Calculated properties

* clean (100)-oriented TiN surface, reaction Mo(cht)(CO)3 → C10H7MoO3* + H* (by C-H scission, on the surface's metal atoms; Mo(cht)(CO)3 = tricarbonyl(cycloheptatriene)molybdenum) at a full inhibitor layer of trimethoxy(propyl)silane (bound by Si(nPr)(OMe)3 → SiC5H13O2* + CH3O*; 1.7 per nm²), less one molecule per cell,, 1.78 nm² cell: optB88-vdW//r2SCAN+rVV10 (remark: not checked against measurements; its electronic state is in doubt) ΔE_rxn (separated reactants → adsorbed products) -1.23 eV
* OH-terminated 4H-SiC(0001) (one OH per surface Si atom), reaction O-H* + RuCp2 → O-Ru(C5H5)* + CpH (RuCp2 = bis(cyclopentadienyl)ruthenium), 0.98 nm² cell: optB88-vdW//r2SCAN+rVV10 (remark: not checked against measurements; on the hexagonally stacked one of this polytype's two terraces) ΔE_rxn (separated reactants → adsorbed products) 0.90 eV, reaction energy from the separated reactants to the separated products 1.37 eV, reaction energy for desorption of the gaseous product 0.47 eV
* non-crystalline SiO2 with 4.1 surface OH groups per square nanometer, reaction O-H* + HfCl4 → O-HfCl3* + HCl at a full inhibitor layer of (dimethylamino)dimethyl(octyl)silane (bound by SiMe2(nOct)(NMe2) + H* → SiC10H23* + C2H7N; 2.8 per nm²), less one molecule per cell,, 1.45 nm² cell: ωB97M-V//r2SCAN+rVV10 (remark: not checked against measurements; one patch of a glass that a learned potential made; the reference layer relaxed to a lower form; the slab has a lower form) ΔE_rxn (separated reactants → adsorbed products) -0.33 eV
* non-crystalline HfO2 with 6.7 surface OH groups per square nanometer, reaction Hf(NMe2)4 → HfC8H24N4(H)* (in which the surface's O-H bond parts, with what it took from the surface in brackets; Hf(NMe2)4 = tetrakis(dimethylamido)hafnium) at a full inhibitor layer of benzotriazole (bound by benzotriazole + OH* → C6H4N3* + H2O; 4.2 per nm²), 1.19 nm² cell: rev-vdW-DF2//r2SCAN+rVV10 (remark: not checked against measurements; a product has no bond to the surface, and might desorb; includes a rearrangement of the surface; one patch of a glass that a learned potential made; other bonds change too; the inhibitors move aside, over an unknown barrier) ΔE_rxn (separated reactants → adsorbed products) -0.78 eV
* bare W(110) surface, reaction C2H5S* + H2 → EtSH + H* at a full inhibitor layer of ethanethiol (bound by EtSH → C2H5S* + ½ H2; 6.1 per nm²), 1.48 nm² cell: RPBE//r2SCAN+rVV10 (remark: r2SCAN+rVV10 missed its lab check on layers' densities and losses) reaction energy from the separated reactants to the separated products 0.37 eV
* bare Cu(111) surface, reaction Ru(dmpd)2 → Ru(dmpd)* + dmpd* (Ru(dmpd)2 = bis(2,4-dimethylpentadienyl)ruthenium), 1.48 nm² cell: optB88-vdW//r2SCAN+rVV10 (remark: not checked against measurements) ΔE_rxn (separated reactants → adsorbed products) -0.82 eV
* Ge(100)-(2×1), with one H on each dimer atom, reaction Ge-H* + SiCl4 → Ge-SiCl3* + HCl, 1.28 nm² cell: HSE06-D3(BJ)//r2SCAN+rVV10 (remark: not checked against measurements) ΔE_rxn (separated reactants → adsorbed products) -0.19 eV, reaction energy from the separated reactants to the separated products 0.00 eV, reaction energy for desorption of the gaseous product 0.19 eV
* F/NH-terminated amorphous Si3N4 (4.3 F nm⁻², 4.3 NH nm⁻²), reaction RuCp2 → Ru(C5H5)* + C5H5* (opening one of the surface's Si-N bonds; RuCp2 = bis(cyclopentadienyl)ruthenium), 1.16 nm² cell: HSE06-D3(BJ)//r2SCAN+rVV10 (remark: not checked against measurements; its edge-sharing tetrahedra may be unusually reactive; one patch of a glass that a learned potential made; the slab has a lower form) ΔE_rxn (separated reactants → adsorbed products) 2.01 eV
* (0001)-oriented Ru with a (2×2) superstructure of hcp-bound O (one O per four surface Ru atoms), reaction MoO2Cl2 → MoO2Cl* + Cl* at a full inhibitor layer of (dimethylamino)trimethylsilane (bound by SiMe3(NMe2) → SiC3H9* + C2H6N*; 1.1 per nm²), 1.76 nm² cell: optB88-vdW//r2SCAN+rVV10 (remark: not checked against measurements) ΔE_rxn (separated reactants → adsorbed products) -2.43 eV
* Si0.5Ge0.5(100)-(2×1), with one H on each dimer atom, reaction Si-H* + HfCp(NMe2)3 → Si-Hf(C5H5)(NMe2)2* + HNMe2 (HfCp(NMe2)3 = (cyclopentadienyl)tris(dimethylamido)hafnium), 1.22 nm² cell: optB88-vdW//r2SCAN+rVV10 (remark: not checked against measurements; one random arrangement of the alloy) ΔE_rxn (separated reactants → adsorbed products) -0.73 eV, reaction energy from the separated reactants to the separated products -0.26 eV, reaction energy for desorption of the gaseous product 0.47 eV
* disordered RuO2 layer on Ru(0001), with 3.8 OH per nm² (a model of ruthenium's native oxide), reaction MoCl5 → MoCl4* + Cl* at a full inhibitor layer of aniline (bound by aniline + OH* → C6H6N* + H2O; 3.8 per nm²), less one molecule per cell,, 1.57 nm² cell: optB88-vdW//r2SCAN+rVV10 (remark: not checked against measurements; its electronic state is in doubt; one patch of a glass that a learned potential made) ΔE_rxn (separated reactants → adsorbed products) -2.86 eV
* native oxide of molybdenum, modeled as amorphous MoO3 with 4.1 OH per nm², reaction O-H* + Ru(EtCp)(dmpd) → O-Ru(EtCp)* + Hdmpd (Ru(EtCp)(dmpd) = (2,4-dimethylpentadienyl)(ethylcyclopentadienyl)ruthenium), 1.46 nm² cell: rev-vdW-DF2//r2SCAN+rVV10 (remark: not checked against measurements; one patch of a glass that a learned potential made) reaction energy from the separated reactants to the separated products 0.03 eV